rev-vdW-DF2 run on Pb3TeO6 (Cmcm), on the lattice of Pb3SeO6 finished: hole mass (harmonic mean over directions) = 1.147 m_e
GGA-PBE run on Ba2BiTaO6 (Pmm2, orthorhombic), +3% uniaxial strain along [001] (remark: doubtful) finished: hole mass (harmonic mean over directions) = 1.114 m_e